According to HSE06, CoAuSn (space group I4/mmm) (remark: without LO-TO splitting) has an ω_max(Γ) of 226 cm-1.
At the PET-MAD-S 1.6 (machine-learned potential) level, ordered In₀.₈Al₀.₂N (space group Imm2) shows a V/N of 14.4 Å3/atom.